DFT results

r²SCAN gives antiperovskite Cu4N in Pm-3m a cell volume per atom of 11 Å³/atom.
GGA-PBEsol predicts that Mg3HgTe2Se2 in Cmm2 has a hole effective mass (harmonic mean over directions) of 0.273 m_0, a G_VRH of 13.18 GPa, a Hill-averaged Young's modulus of 35.73 GPa, a max. Γ phonon freq. (computed cell) of 285.6 cm-1, a mixing energy relative to Mg3HgTe4 and Mg3HgSe4 in the P-43m structure of 13.28 meV per atom and a Hill-averaged Poisson ratio of 0.356.
SCAN+rVV10 predicts that LaTeO in Cmce has an electronic density of states near the Fermi level (within about 0.4 eV) of 0.179 states/eV per atom.
HSE predicts that a neutral Cd antisite on the As site (8-fold site) in CsMg2Cd2As3 in Pmmm (32 atoms per supercell) has a computed largest spacing between adjacent energy levels near the Fermi level of 0.281 eV and a computed energy gap between occupied and unoccupied states of 0.000 eV.